Computed values

Crystal & Symmetry & Theory & net magnetic moment μ [μB/atom] \\
\hline
PuO3 & Pm-3m & r²SCAN & 0.50 \\
Yb3Ag4 & Immm & r²SCAN & 0.00 \\
KSbF4 & P-421m & r2SCAN+rVV10 & 0.00 \\
NbMnSr$_2$O$_6$ & C2/m, No. 12 & r²SCAN & 0.00 \\